compound & space group & case & theory & remark & result \\
\hline
chlorinated monoclinic HfO2(-111), with 2.3 terminal Cl and 6.9 bridging Cl per nm² & - & one impact of a neutral 25 eV Ar atom, incident along the normal, aimed at a point 0.1 Å from the middle of the widest gap between the top atoms, on a line that passes 0.14 Å from O 0.6 Å below the top and 1.89 Å from Hf 0.1 Å below the top, slab at 0 K, depths below the host's highest atom, negative above it & r2SCAN molecular dynamics & the total energy wasn't well conserved; one trajectory, not a mean & ΔE$_{pot}$(t = 1.2 fs) -0.02 eV; ΔE$_{pot}$(t = 7.1 fs) 0.04 eV; ΔE$_{pot}$(t = 13 fs) 0.47 eV; ΔE$_{pot}$(t = 19.1 fs) 1.88 eV; ΔE$_{pot}$(t = 25.4 fs) 4.41 eV; ΔE$_{pot}$(t = 32.1 fs) 6.91 eV \\
reaction Zr(CH3O)(MeCp)2(CH3)(g) + 3 Al(C2H5)3(g) → ZrAl3(s) + 2 cyclo[C(CH2)CHCHCHCH](g) + 9 C2H4(g) + CO(g) + 13/2 H2(g) + CH4(g) & - & - & optB88-vdW//rev-vdW-DF2 & this method missed its lab check, putting depositions too far uphill & ΔE$_{elec}$ of reaction 13.51 eV; reaction free energy at 200 °C with each gas at 1 bar 2.00 eV; reaction free energy at 300 °C with each gas at 1 bar 0.00 eV; reaction free energy at 400 °C with each gas at 1 bar -1.99 eV \\
monoclinic ZrO2 & P21/c & interstitial N, net spin 0 μB at charge +3 and 1 μB at charge +2 & DFT (r2SCAN) & this method missed its lab check & trap level E$_t$ − E$_v$ (3+/2+) 0.47 eV; trap depth E$_c$ − E$_t$ (3+/2+) 3.69 eV \\
non-crystalline HfO$_2$ layer over a non-crystalline In$_2$O$_3$ underlayer & - & O atom (bonded to 1 H at 0.97 Å and 2 In at 2.08 to 2.19 Å; bonded to the added H; 3.2 Å into the amorphous In2O3 from the interface) at an In vacancy with added 3 H (charge +2; 3.5 Å into the amorphous In2O3 from the interface) in a stack & HSE06 ΔSCF & atoms' shifts narrowly missed their lab check; one small model of the interface; includes a wider rearrangement of the stack & O 1s binding energy shift relative to the average inside the defect-free amorphous In$_2$O$_3$ 1.27 eV \\
a-InGaZnO$_4$ with OH coverage of 6.9 nm⁻² & - & C atom (bonded to H and 2 C; one of 3 alike) of intact adsorbed pyridine, areal coverage of 0.86 per square nanometer & HSE06 ΔSCF on r2SCAN+rVV10 geometries & not checked against measurements; one small patch, and a learned potential made the glass; the surface is metastable, as it has a lower form; a bond of the surface opens & ΔE$_B$(C 1s) vs. C bonded to H and 2 C in pyridine gas, averaged over 3 such atoms -0.50 eV \\
polar orthorhombic (Pca21) HfO2 with Y on 12.5% of the cation sites and Mo on 6.25% of the cation sites & - & stress-free, one quasi-random Hf26Y4Mo2O64 cell, uniform polarization reversal through the tetragonal structure & r2SCAN+rVV10 & not checked against measurements & reaction energy of polarization switching, E$_{final}$ − E$_{initial}$, without dopant rearrangement 1.2 meV per formula unit; ½ΔP on switching, c-axis component 48.9 μC cm⁻² \\
amorphous In-Ga-Zn oxide (In:Ga:Zn = 1:3:2) & - & O atom (neighbours Ga at 1.84 Å (which has 4 O), Zn at 1.90 Å (3 O), Zn at 2.13 Å (4 O), In at 2.37 Å (6 O); 3.01 Å from the defect) at an O vacancy (charge +2; the missing O was bonded to 1 In, 1 Ga and 1 Zn; nearest metals Zn at 2.4 Å, In at 2.9 Å, Ga at 3.2 Å, Ga at 3.3 Å and Ga at 3.4 Å), 1 eV broadening, energy scale calibrated to ZnO's measured peak & LAK with a full core hole on r2SCAN geometries & such values missed their lab check; a learned potential made the glass & oxygen K-edge photoabsorption onset (defined by σ reaching 0.25 Mb) 532.29 eV; center of gravity of the O K-edge absorption from 528 to 548 eV 538.35 eV; O K-edge XAS peak position (1st of 2 peaks) 534.9 eV; O K-edge XAS peak position (peak 2 of 2) 545.0 eV \\
a-Hf$_2$Si$_2$O$_5$N$_2$ & - & reaction Si-N + H2 → Si-H + H-N of one molecule with one Si-N bond, at one 1.78 Å bond picked for a low product, with the attacked Si bonded to 3 O and 1 N, and the leaving N to 3 Si at angles of 116° and 120° to the bond, before the molecule comes & r2SCAN+rVV10 & a learned potential made the glass & Bader charge on Si at the site of attack 3.21 e; QTAIM charge of the leaving N atom -2.30 e \\
In-Zn-O in the amorphous phase (In:Zn at. ratio 1:5) & - & O atom (bonded to 1 In and 3 Zn; 2.53 Å from the defect) at an O vacancy holding two H (charge 0; as two H on metals; the missing O was bonded to 2 In and 2 Zn; nearest metals Zn at 2.1 Å, Zn at 2.1 Å, In at 2.2 Å, In at 2.8 Å and Zn at 3.2 Å) & DFT (r2SCAN) & not checked against measurements; a learned potential made the glass; with the core hole its sign may differ & O 1s BE shift (initial state only) vs. mean O BE of the defect-free film -0.34 eV; defect-induced initial-state shift in the O 1s binding energy of the same atom -0.27 eV \\
interstitial hydrogen in amorphous indium gallium tin oxide (In:Ga:Sn = 4:1:1) & - & sample-averaged & HSE06 (relaxed in HSE06) + transition-state theory with r2SCAN prefactors & a learned potential made the glass; the activation energy is too high, to judge by measurements on In-Ga-Zn oxides & activation energy for defect diffusion (charge +1, 100–400 °C) 1.36 eV \\
the gas-phase protolysis SiHCl3 + CH3SH → SiHCl2SCH3 + HCl & - & - & ωB97M-V//ωB97X-D3(BJ) & - & molar reaction enthalpy Δ$_r$H at T = 298 K 29.6 kJ/mol; ΔG$_{rxn}$ (100 °C, 1 bar) 35.2 kJ/mol; ΔG$_{rxn}$ (200 °C, 1 bar) 37.0 kJ/mol; ΔG$_{rxn}$ (300 °C, 1 bar) 38.7 kJ/mol; ΔG$_{rxn}$ (400 °C, 1 bar) 40.4 kJ/mol \\
SiH(SiH$_3$)$_2$-H + HF (Si-H cleavage in water, Si cluster model) & - & direct path (no adduct), 1 extra explicit water, 1 M etchant & ωB97M-V/C-PCM//B3LYP-D4 & this method missed its lab check; the change with temperature is unreliable & lg(k/s⁻¹) per bond from Eyring theory at 80 °C and c(etchant) = 1 mol/L -12.5 \\